Simulation summary

1. NaDyS₂ (space group #166): LDA density of electronic states g(E) within roughly 0.2 eV on either side of the Fermi level 3.843 states/eV per atom, mean magnitude of the group velocity on the Fermi surface 0.199 10⁵ m/s, spin polarisation in the vicinity of the Fermi level -100 %, largest atomic spin magnetic moment 4.814 μB
2. BaCaPd (space group #11), using the BaCaNi cell parameters: r²SCAN density of electronic states g(E) within roughly 0.2 eV on either side of the Fermi level 0.452 states/eV per atom
3. Sr₂Cu₃Al (space group #8): GGA-PBEsol density of electronic states g(E) within roughly 0.2 eV on either side of the Fermi level 0.590 states/eV per atom, Hill-averaged shear modulus G_H 18.04 GPa, E_VRH 48.02 GPa, unscreened plasma energy averaged over polarisation directions 3.151 eV, ρ × λ (directional average) 21.50 10⁻¹⁶ Ω m², isotropic Poisson ratio (VRH) 0.331
4. AuInPd₂ (space group #99): r²SCAN density of electronic states g(E) within roughly 0.2 eV on either side of the Fermi level 0.329 states/eV per atom
5. KIrS₂ (space group #166): MS-B86bl density of electronic states g(E) within roughly 0.2 eV on either side of the Fermi level 0.184 states/eV per atom, mean magnitude of the group velocity on the Fermi surface 2.124 10⁵ m/s
6. Ti₂W₇ (space group #164): LDA density of electronic states g(E) within roughly 0.2 eV on either side of the Fermi level 0.720 states/eV per atom
7. Mo₃Ag (space group #71): LDA density of electronic states g(E) within roughly 0.2 eV on either side of the Fermi level 0.761 states/eV per atom, mean magnitude of the group velocity on the Fermi surface 4.057 10⁵ m/s
8. TiAgCuSn (space group F-43m): GGA-PBEsol density of electronic states g(E) within roughly 0.2 eV on either side of the Fermi level 1.002 states/eV per atom, mean magnitude of the group velocity on the Fermi surface 2.275 10⁵ m/s, C11 122.5 GPa, C12 124.5 GPa, C44 49.85 GPa